GGA-PBEsol run on B2NP (Pmn21), at 9 GPa finished: minimum optical phonon frequency ω_min at the Γ point (imaginary modes negative) = 204.1 cm-1
r²SCAN run on In4NPAs2 (R3m), -2% strain applied along the [1-100] axis finished: minimum optical phonon frequency ω_min at the Γ point (imaginary modes negative) = 34.56 cm-1
HSE03 run on SrIr2Si2 (I4/mmm) finished: minimum optical phonon frequency ω_min at the Γ point (imaginary modes negative) = 133.3 cm-1
GGA-PBEsol run on Rh2Al2Sn (P-3m1), lattice fixed to that of Rh2In2Sn finished: minimum optical phonon frequency ω_min at the Γ point (imaginary modes negative) = 102.2 cm-1
Stillinger-Weber (force field) run on Cd4Zn3S6Se (R3m), at 3 GPa finished: minimum optical phonon frequency ω_min at the Γ point (imaginary modes negative) = 38.71 cm-1
GGA-PBEsol run on K2TeBr4I2 (I4/m) finished: minimum optical phonon frequency ω_min at the Γ point (imaginary modes negative) = 18.46 cm-1, ⟨ε∞⟩ = 4.694, long-wavelength index of refraction (isotropic average) = 2.167, signed birefringence (nε − nω) = 0.200
SevenNet-l3i5 (machine-learned potential) run on Na2MoO2Se2 (C2/c) (remark: doubtful: it relaxed to a cell whose proportions differ from the given one's by over 8%) finished: minimum optical phonon frequency ω_min at the Γ point (imaginary modes negative) = 39.59 cm-1
r²SCAN run on Pb3CdTe4 (C2/m) finished: minimum optical phonon frequency ω_min at the Γ point (imaginary modes negative) = 30.63 cm-1
rVV10 run on black P (Cmce), -2.25% uniaxial strain along [100] finished: minimum optical phonon frequency ω_min at the Γ point (imaginary modes negative) = 132.2 cm-1
GGA-PBEsol run on SnGe5C2 (R3m) finished: minimum optical phonon frequency ω_min at the Γ point (imaginary modes negative) = 48.41 cm-1
MACE-MPA-0 (machine-learned potential) run on Cd2HgZn3O6 (P3m1) finished: minimum optical phonon frequency ω_min at the Γ point (imaginary modes negative) = 15.69 cm-1
PET-MAD-S 1.6 (machine-learned potential) run on CdZn3Hg2S5Se (Cm) finished: minimum optical phonon frequency ω_min at the Γ point (imaginary modes negative) = 12.49 cm-1